First-principles data

Sn2Hg2Ag3CuTe8 [#5] | PET-MAD-S 1.6 (machine-learned potential) | bulk modulus K: 43 GPa